Calculated properties

1. CdMg3O4 in #65: r2SCAN compression modulus 159 GPa
2. CdI4InNa in #62: r2SCAN compression modulus 15 GPa
3. Zr5Ni2Sb in I4/mcm: r2SCAN compression modulus 112 GPa
4. Cu3Al5As2Se6 in I-43m: r2SCAN+rVV10 compression modulus 75 GPa
5. Ti5B6 in Cmmm: PBEsol compression modulus 230 GPa
6. O12Sb4Si3 in #220: r2SCAN compression modulus 37 GPa
7. Cl5Cs3Hg in #140: r2SCAN+rVV10 compression modulus 16 GPa
8. K2La4O4Te3 in #139: r2SCAN compression modulus 46 GPa